Computed values

Calculations on a film, in (311) orientation, of Ag (about 10 Å thick, with Al for the outermost Ag) with r²SCAN yield a density of states within about 0.2 eV of the Fermi level of 0.334 states/eV per atom.